r2SCAN+rVV10 gives Ag₄CdGe₂S₇ in Cc (no spin) a cohesive energy (E_coh) of 3.46 eV per atom.